We ran TM on a neutral nickel vacancy defect in Fe₉Pt₂Ni (P4/mmm) (48-atom simulation cell) and found that its density of states within about 0.4 eV of the Fermi level is 0.994 states/eV per atom, its spin polarisation near the Fermi level is -50.02 %, its net spin moment of the cell is 101.8 μB and its largest spin moment on one atom is 2.749 μB.
We ran DFT-PBEsol on Li substituting for Mn in B2 NiMn (Pm-3m) (1 in 16) and found that its density of states within about 0.4 eV of the Fermi level is 0.756 states/eV per atom, its spin polarisation near the Fermi level is -37.18 %, its net spin moment of the cell is 64.91 μB and its largest spin moment on one atom is 3.427 μB.
We ran DFT-PBEsol on MnZn₁₂ (Im3̄) and found that its density of states within about 0.4 eV of the Fermi level is 0.407 states/eV per atom, its spin polarisation near the Fermi level is -9.31 % and its largest spin moment on one atom is 2.324 μB.
We ran BEEF-vdW on Ti substituting for Nb in Ta2NbW5 (P-4m2) (1 in 4) and found that its density of states within about 0.4 eV of the Fermi level is 0.627 states/eV per atom.
We ran r2SCAN+SOC on Al substituting for Zn in RhPt2Zn4 (I4/mmm) (12.5% Al) and found that its density of states within about 0.4 eV of the Fermi level is 0.278 states/eV per atom.
We ran hybrid DFT (HSE06) on a silicon-for-aluminum substitution (next to 6 Ag and 4 Al) in YAg₇Al₅ (C2) (1 out of 10) and found that its density of states within about 0.4 eV of the Fermi level is 0.241 states/eV per atom.
When Eu₂PBr (R3̄m) is calculated with MS-PBEl, the density of states within about 0.4 eV of the Fermi level is 2.995 states/eV per atom, the spin polarisation near the Fermi level is 98.55 % and the largest spin moment on one atom is 6.602 μB.
When a zirconium-for-titanium substitution in HfTi₂B₄ (Immm) (1 out of 10) is calculated with HISS, the density of states within about 0.4 eV of the Fermi level is 0.224 states/eV per atom.
We ran DFT (r2SCAN) on Zn substituting for Al (next to 4 Rh and 4 Ru) in Ru3RhAl4 (P4/mmm) (1 in 16) and found that its density of states within about 0.4 eV of the Fermi level is 0.582 states/eV per atom.
We ran DFT-PBEsol on ZrFeCoIn (F4̄3m) (remark: doubtful: the average over energy may be far from the value at the Fermi level itself, and can even change the other way) and found that its density of states within about 0.4 eV of the Fermi level is 0.696 states/eV per atom.
When a zinc-for-copper substitution in Ti₅CuSb₂ (C2/c) (1 out of 4) is calculated with DFT (r2SCAN), the density of states within about 0.4 eV of the Fermi level is 1.011 states/eV per atom.
When a silver-for-gold substitution in Ca₄AuBi₃ (P4/mmm) (1 out of 4) is calculated with DFT (r2SCAN) (remark: doubtful), the density of states within about 0.4 eV of the Fermi level is 0.292 states/eV per atom.
When a tin-for-germanium substitution (next to 2 Co and 4 Fe) in Fe₅CoGe₆ (P2/m) (1 out of 12) is calculated with HISS, the density of states within about 0.4 eV of the Fermi level is 0.277 states/eV per atom, the spin polarisation near the Fermi level is 3.42 %, the net spin moment of the cell is 31.2 μB and the largest spin moment on one atom is 3.054 μB.
We ran DFT (r2SCAN) on BaCu₄As₂ (R3̄m) and found that its density of states within about 0.4 eV of the Fermi level is 0.240 states/eV per atom.
We ran BEEF-vdW on a neutral tin vacancy defect in Nb₄SnC₂S (P6̄m2) (32-atom simulation cell) and found that its density of states within about 0.4 eV of the Fermi level is 0.472 states/eV per atom.
We ran r2SCAN+rVV10 on a neutral nickel vacancy defect in La₂Ni₂Ga (Cmmm) (30-atom simulation cell) and found that its density of states within about 0.4 eV of the Fermi level is 0.753 states/eV per atom.